First-principles data

Calculations on C12H10I3N2Sb (space group P-1) with r2SCAN+rVV10 shifted to the HSE06 gap yield a theoretical absorption threshold measured from the band-gap energy of 0.06 eV, a direct-transition absorption onset at α = 10 × 10⁴ cm⁻¹ of 3.18 eV, an absorption coefficient at 589 nm from direct transitions of 0.00 per μm and an ideal solar cell efficiency for a 0.5 μm thick absorber with direct absorption only of 12.6 %.
With r2SCAN shifted to the HSE06 gap, we obtain for monoclinic K2Re3S6 (space group C2/c) a theoretical absorption threshold measured from the band-gap energy of 0.22 eV, a direct-transition absorption onset at α = 10 × 10⁴ cm⁻¹ of 2.81 eV, an absorption coefficient at 589 nm from direct transitions of 0.00 per μm and an ideal solar cell efficiency for a 0.5 μm thick absorber with direct absorption only of 12.7 %.
Calculations on orthorhombic Ca3SiO (space group Imma) with r2SCAN shifted to the HSE06 gap yield a theoretical absorption threshold measured from the band-gap energy of 0.01 eV, a direct-transition absorption onset at α = 10 × 10⁴ cm⁻¹ of 1.19 eV, an absorption coefficient at 589 nm from direct transitions of 24 per μm and an ideal solar cell efficiency for a 0.5 μm thick absorber with direct absorption only of 18.4 %.
Calculations on monoclinic Ca2ThPuN4 (space group P2/m) with r2SCAN shifted to the HSE06 gap yield a theoretical absorption threshold measured from the band-gap energy of 0.07 eV, a direct-transition absorption onset at α = 10 × 10⁴ cm⁻¹ of 2.11 eV, an absorption coefficient at 589 nm from direct transitions of 9.2 per μm and an ideal solar cell efficiency for a 0.5 μm thick absorber with direct absorption only of 26.2 %.